Relaxed structures from a DFT study of the aqueous cleavage of the Si-O bond of Si(OH)3-OSi(NH2)3 (a cluster model of silicon oxynitride) by HF with H3O⁺; 3 further explicit waters, its parts already together

They can include metastable forms and fragments. Learned potentials proposed many of the starting structures.

The reactants' complex (1 F, 19 H, 3 N, 8 O and 2 Si atoms, charge +1, singlet), relaxed in B3LYP-D4 in a continuum of water:
33
pbc="F F F"
N 1.94 -2.029 -0.455
Si 0.504 -0.936 -0.834
N 1.102 0.39 -1.716
N -0.69 -1.752 -1.72
O -0.033 -0.585 0.637
Si 0.01 0.061 2.15
O 0.414 1.634 2.011
O 1.1 -0.723 3.069
O -1.419 -0.18 2.881
F -3.393 1.118 1.727
O -2.886 0.045 -2.264
O -0.17 2.613 -0.444
O 3.461 -0.862 1.656
O -2.781 1.936 -0.394
H 2.489 -2.279 -1.289
H 1.642 -2.916 -0.027
H 2.071 0.682 -1.577
H 0.867 0.444 -2.708
H -0.465 -2.055 -2.669
H -1.219 -2.484 -1.243
H 0.22 2.095 1.157
H 2.009 -0.788 2.692
H -2.201 0.29 2.496
H -1.832 2.232 -0.406
H -3.092 1.496 0.729
H -3.697 -0.485 -2.239
H -2.152 -0.593 -2.088
H 0.115 3.48 -0.77
H 0.293 1.934 -1
H 3.863 0.007 1.491
H 4.182 -1.414 1.998
H 2.599 -1.59 0.232
H -2.849 1.212 -1.083

The products' complex (1 F, 19 H, 3 N, 8 O and 2 Si atoms, charge +1, singlet), relaxed in B3LYP-D4 in a continuum of water:
33
pbc="F F F"
N 1.937 -2.898 -0.134
Si 0.802 -1.961 -0.95
N 0.163 -2.763 -2.283
N -0.471 -1.662 0.343
O 1.279 -0.452 -1.36
Si -1.265 2.632 1.449
O -2.691 2.202 0.81
O -0.103 2.614 0.308
O -0.842 1.839 2.795
F -1.508 4.153 1.922
O -0.498 1.374 -2.114
O -2.477 0.055 -0.8
O 0.823 -0.221 2.462
O 2.165 1.237 0.616
H 2.214 -2.707 0.827
H 2.655 -3.415 -0.638
H -0.136 -3.735 -2.249
H -0.211 -2.269 -3.09
H -0.067 -1.183 1.179
H -0.893 -2.537 0.677
H -0.436 1.9 -2.926
H 0.789 2.206 0.487
H -0.245 1.043 2.744
H -2.715 1.393 0.234
H -1.252 -1.067 -0.011
H -0.38 1.996 -1.358
H 0.635 0.206 -1.748
H -3.247 -0.32 -1.252
H -1.918 0.475 -1.496
H 1.27 -0.632 3.217
H 1.516 0.25 1.941
H 2.05 0.632 -0.154
H 3.055 1.615 0.551

An intermediate (1 F, 19 H, 3 N, 8 O and 2 Si atoms, charge +1, singlet), relaxed in B3LYP-D4 in a continuum of water:
33
pbc="F F F"
N -0.369 -2.207 0.031
Si -0.992 -0.54 0.369
N -0.898 -0.537 2.19
N -2.559 -0.44 -0.198
O 0.012 0.535 -0.15
Si 1.305 1.673 -0.385
O 0.51 2.791 0.593
O 1.01 1.647 -2.04
O 2.403 0.594 0.299
F 2.595 2.817 -0.638
O -1.006 2.174 2.752
O 0.199 -2.407 -2.655
O -0.642 0.042 -3.453
O 1.772 -1.546 1.814
H -1.017 -2.959 0.303
H 0.515 -2.356 0.555
H 0.035 -0.875 2.495
H -1.005 0.456 2.537
H -3.271 -1.143 -0.01
H -2.954 0.439 -0.526
H 0.99 3.626 0.692
H 1.593 2.223 -2.555
H 3.309 0.934 0.337
H -1.609 -1.113 2.657
H 2.521 -1.959 2.268
H -1.886 2.566 2.641
H -0.484 2.472 1.963
H -0.133 -1.541 -3.013
H -0.304 -3.091 -3.123
H -0.074 0.653 -2.919
H -1.545 0.192 -3.133
H -0.16 -2.34 -1.003
H 2.139 -0.779 1.305

An intermediate (1 F, 19 H, 3 N, 8 O and 2 Si atoms, charge +1, singlet), relaxed in B3LYP-D4 in a continuum of water:
33
pbc="F F F"
N 0.31 -1.621 1.879
Si 0.68 -0.079 1.297
N 0.202 1.102 2.388
N 2.455 0.247 1.013
O 0.074 0.117 -0.24
Si 0.377 -0.869 -1.825
O 0.798 0.595 -2.509
O -1.238 -1.281 -1.754
O 1.489 -1.703 -0.914
F 0.668 -1.753 -3.237
O 2.322 2.276 -0.903
O -1.622 1.885 -0.438
O -2.465 -1.736 0.719
O -3.423 0.777 1.151
H 0.566 -2.436 1.324
H 0.409 -1.808 2.876
H 0.539 2.061 2.333
H -0.695 1.045 2.866
H 2.891 -0.548 0.527
H 2.987 0.421 1.875
H 1.81 1.757 -1.566
H -1.544 -1.834 -2.489
H 1.955 -2.422 -1.365
H 1.027 0.551 -3.45
H 2.57 1.076 0.372
H 3.134 2.545 -1.359
H -0.671 0.907 -0.357
H -2.39 1.544 0.113
H -1.952 1.96 -1.347
H -2.098 -1.62 -0.186
H -1.665 -1.795 1.282
H -3.145 -0.17 1.03
H -4.356 0.808 0.893
